At the HSE06 hybrid DFT level, LaYMo2N6 in Pm, #6 shows a mean electron mass of 0.86 electron masses.

According to r2SCAN meta-GGA, Mn_Ni in TiRuNiAl in F-43m, #216 (site fraction 1/8) has a density of states within about 0.4 eV of the Fermi level of 0.544 states/eV per atom.

According to MACE-MPA-0 (machine-learned potential), Sr_Ba in BaZnP2O7 in P-1, #2 (site fraction 1/4) has a substitution energy of 0.20 eV.

According to SCAN+rVV10, Ba2CuO3 in Immm has a density of states within about 0.4 eV of the Fermi level of 0.121 states/eV per atom.

According to HSE06 hybrid DFT, the (110) surface of Zr3PtN in Cmcm, #63 (9.6-Å-thick slab) has a density of states within about 0.2 eV of the Fermi level of 0.478 states/eV per atom.

At the DFT-LDA level, the (100) surface of MgAg2GeO4 in I-4 (7.5 Å film) (remark: doubtful: it includes the strain energy of another functional's geometry) shows a surface energy of 1.17 J/m².

According to HSE06 hybrid DFT, the (100) surface of TaIr5 in Cmmm, #65 (5.8-Å-thick slab) has a computed band gap of 0.00 eV.

At the DFT (PBEsol) level, a neutral Ge vacancy in Si3C2Ge in P-4m2 (48-atom cell) (remark: doubtful) shows a density of states within about 0.4 eV of the Fermi level of 0.188 states/eV per atom.

At the rev-vdW-DF2 level, a film with its surfaces parallel to the (110) planes of CaNbRh2 (≈9-Å-thick layer with the outermost Ca substituted by Li, indices in the ordered crystal's lattice basis) shows a density of states within about 0.2 eV of the Fermi level of 1.000 states/eV per atom.

At the HSE06 hybrid DFT level, Pd_Pt^{0} in MgZrPtPd in F-43m, #216 (32 atoms per supercell) shows a density of states within about 0.4 eV of the Fermi level of 0.493 states/eV per atom.

According to HSE12, a neutral Te-on-Ge antisite in Ca2SnGeTe4 in P2/m (32-atom cell) has a computed widest gap near the Fermi level of 1.123 eV and a computed gap between filled and empty levels of 1.123 eV.

At the DFT-LDA level, the (10-10) surface of In3Sb2 in P-3m1 (8.5 Å film) (remark: doubtful: it includes the strain energy of another functional's geometry) shows a surface energy of 0.57 J/m².